Simulation summary

Calculations on BaSr2 (Immm) with r2SCAN yield a volume per atom of 60.3 Å³ per atom. With r2SCAN, we obtain for YPt2GeSi (P4/nmm, No. 129) a calculated energy gap of 0.00 eV. Calculations on Mn2RuSe4 (C2/m, No. 12) with r2SCAN yield a plasma frequency ω_p of 2.16 eV, a r.m.s. Fermi speed of 3.25 ×10⁵ m/s, a bulk resistivity × electron mean free path of 38.1 ×10⁻¹⁶ Ω m², a smallest intraband plasma frequency of 1.78 eV, a maximum Drude plasma frequency of 2.49 eV and a resistivity–mean free path product along the best axis of 30.9 ×10⁻¹⁶ Ω m². With r2SCAN, we obtain for LaNiRhAs2 (P4/nmm, No. 129) a volume per atom of 17.6 Å³ per atom. Calculations on Y3IrPtAl2Sn2 (Amm2, No. 38) with r2SCAN yield an Y 4d partial density of states at the Fermi level per eV per Y atom of 0.49, an Ir 5d partial density of states at the Fermi level per eV per Ir atom of 0.26, a Pt 5d partial density of states at the Fermi level per eV per Pt atom of 0.23, an Al 3p partial density of states at the Fermi level per eV per Al atom of 0.23, a Sn 5s partial density of states at the Fermi level per eV per Sn atom of 0.017 and a Sn 5p partial density of states at the Fermi level per eV per Sn atom of 0.23. With r2SCAN, we obtain for SrPd2PtAs (P4/nmm, No. 129) a Sr-site V_zz of 1.59 ×10²¹ V/m², a η of the EFG at Sr of 0.00, a magnitude of e²qQ/h at the Sr site of 11.8 MHz, a highest Sr NQR frequency of 1.96 MHz, an As-site V_zz of 1.72 ×10²¹ V/m² and a η of the EFG at As of 0.00. Calculations on BiInWO6 (P-31c, No. 163) with r2SCAN yield an average electron effective mass of 0.62 m0. With r2SCAN, we obtain for WAl (P4/nmm, No. 129) a bulk modulus K of 199 GPa. Calculations on Sr2PdMoO6 (C2/m) with r2SCAN yield a bulk modulus K of 126 GPa. Calculations on Sc3Fe2Ge7 (Cmmm, No. 65) with r2SCAN yield a Fermi-level density of states of 0.50 per eV per atom. Calculations on TlMnGaF6 (P312, No. 149) with r2SCAN+U shifted to the HSE06 gap yield a n_o(589 nm) of 1.55 and an index of refraction for c-polarized light (589 nm) of 1.54. With r2SCAN, we obtain for Hf7N8 (P-1, No. 2) an elastic tensor component C24 of 10.7 GPa, an elastic tensor component C25 of -15.0 GPa, an elastic tensor component C26 of -28.4 GPa, an elastic tensor component C34 of -22.2 GPa, an elastic tensor component C35 of -13.1 GPa and an elastic tensor component C36 of 18.5 GPa.